Calculated properties

We ran PET-OMat-S (machine-learned potential) on In-site Bi in MAX-phase InZr2N (1 in 8) and found that its ΔE_sub is 0.3 eV.

We ran PET-OMat-S (machine-learned potential) on Zn substituting for Al (site 1 of 2) in Ba2Al3 (P-1) (1 in 18) and found that its ΔE_sub is 0.0 eV.

We ran DFT-r2SCAN on Cu-site Au in CuLuAs2 (P4/nmm, No. 129) (1 in 8) and found that its ΔE_sub is 0.6 eV.

When P-site N (site 1 of 2) in In6P2As3Sb (P3m1, No. 156) (1 in 6) is calculated with r²SCAN+SOC, the ΔE_sub is 1.7 eV.

When Au substituting for Ag in Ag2SiTe3 (Cm) (1 in 12) is calculated with DFT-HSE06, the ΔE_sub is 0.3 eV.

When Zn substituting for Cr in C11b Cr2Al (I4/mmm) (1 in 18) is calculated with r²SCAN+rVV10, the ΔE_sub is 0.5 eV.

We ran DFT (LDA) on Cu-site Cd (site 2 of 3) in InCu2ScO4 (C2/m, No. 12) (1 in 8) (remark: doubtful: it includes the strain energy of another functional's geometry) and found that its ΔE_sub is 0.5 eV.

When Ni-site Ag (site 3 of 3) in Ni5Pt6Si (C2/m, No. 12) (1 in 15) is calculated with SCAN+rVV10 (remark: doubtful: it includes the strain energy of another functional's geometry), the ΔE_sub is 1.3 eV.